First-principles data

Q: What does r2SCAN+D3(BJ)-ATM give for the (100) face of ZnO (No. 62) (14.2 Å film)?
A: The ionization potential (IP) is 6.1 eV.
When ZnO (P63mc) is measured, the ionisation energy is 7.82 eV (photothreshold).

Q: What does PBEsol give for ZrCoGe (P4/nmm)?
A: The density of electronic states g(E) within roughly 0.2 eV on either side of the Fermi level is 0.876 states/eV per atom, the arithmetic mean of the Voigt and Reuss shear moduli is 89.65 GPa, the Hill-averaged Young's modulus is 227.8 GPa, the single-crystal elastic constant C11 is 251.4 GPa, the single-crystal elastic constant C12 is 133.9 GPa and the single-crystal elastic constant C13 is 106.3 GPa.

Q: What does HISS+SOC give for the (11-20) face of CdPb3S2Se2 (No. 166) (8.3 Å film)?
A: The EA is 3.5 eV.

Task: estimate the r2SCAN+SOC result for a neutral B interstitial in TiHf5C6 (No. 164) (36-atom cell, from the pure elements) (remark: doubtful: it includes the strain energy of another functional's geometry).
Answer: E_form 1.4 eV

Q: What does r²SCAN give for S at the P position (next to 2 Pd and 2 Si) in PdSi2P3 (No. 44) (1 in 15)?
A: The energy of substitution is 0.2 eV.

Q: What does r²SCAN give for the (001) face of Sc2Se3 (No. 70) (22.8 Å film)?
A: The calculated VBM–CBM gap is 1.1 eV.
In experiments on bulk Sc2Se3 (Fddd), the band gap is 2.13 eV.

Q: What does PBEsol give for the (11-20) face of MoW2SiC4 (No. 156) (4.7 Å film)?
A: The EA is 4.5 eV.

Q: What does r2SCAN-L give for NiAs-type SnAu?
A: The density of electronic states g(E) within roughly 0.4 eV on either side of the Fermi level is 0.330 states/eV per atom.

Task: estimate the PBEsol result for Er substituting for La in orthorhombic LaGaO3 (Pnma) (1 in 8).
Answer: net magnetic moment of the simulation cell (spin only) 3 μB and largest local magnetic moment (spin contribution) 2.856 μB

Task: estimate the OFR2 result for BiSnBa2O6 (No. 225).
Answer: density of electronic states g(E) within roughly 0.4 eV on either side of the Fermi level 0.107 states/eV per atom

Q: What does PBEsol+DMFT give for the (101) surface of Cu2CoBr4 (I-42m) (14.8 Å film)?
A: The maximum long-time d-shell magnetic moment in the paramagnetic phase is 2.903 μB and the highest instantaneous on-site magnetic moment of the d electrons is 2.923 μB.

Q: What does LDA give for a slab model of the (001) surface of AgPt5Mg6 (about 14 Å thick ({101} on the underlying tetragonal axes), with In for the outermost Mg)?
A: The work function Φ is 4.7 eV.

Task: estimate the PBEsol+DMFT result for the neutral Ni vacancy (site 1 of 4) in Ni4Pd2FeMn (No. 25) (32-atom cell).
Answer: maximum long-time d-shell magnetic moment in the paramagnetic phase 3.833 μB and highest instantaneous on-site magnetic moment of the d electrons 3.942 μB

Task: estimate the optB88-vdW result for neutral Ag on the Pd site (6-fold site) in AgPdO2 (No. 12) (24-atom cell).
Answer: calculated gap between the highest occupied and lowest unoccupied levels 0.000 eV

Q: What does PBEsol give for AuLaO (No. 166) (remark: without LO-TO splitting)?
A: The top zone-centre optical mode is 372 cm^-1.

Q: What does r²SCAN give for the (001) surface of Cd3O2Cl2 (P21/c) (8.9 Å film)?
A: The calculated Eg (direct) is 2.183 eV.

Q: What does r²SCAN give for InGaAl2P4 (Amm2)?
A: The a is 3.945 Å, the cell length b is 7.902 Å and the c lattice constant is 11.14 Å.

Task: estimate the optB88-vdW result for the (100) face of Sn2Rh2Sr (No. 129) (6.8 Å film).
Answer: work function Φ 3.8 eV

Q: What does PBEsol give for InAuCd (No. 216)?
A: The density of electronic states g(E) within roughly 0.4 eV on either side of the Fermi level is 0.338 states/eV per atom.

Task: estimate the r²SCAN result for RuSrBa2Sb2O6 (No. 164).
Answer: volume per atom 16 Å³ per atom

Q: What does TM give for Pb at the Sn position in SnRh2Y (No. 123) (1 in 8) (remark: doubtful: it includes the strain energy of another functional's geometry)?
A: The energy of substitution is 1.0 eV.

Q: What does HSE06 give for the (0001) face of SnMgP (No. 166) (9.1 Å film)?
A: The calculated VBM–CBM gap is 0.8 eV.

Task: estimate the rVV10 result for Co at the Cu position in orthorhombic CuGeO3 (No. 51) (1 in 6) (remark: not the ground state).
Answer: calculated gap between the highest occupied and lowest unoccupied levels 0.000 eV

Task: estimate the MS-PBEl result for AlGaSeSTe (Cc) (remark: doubtful: it includes the strain energy of another functional's geometry).
Answer: heat of formation -0.7 eV per atom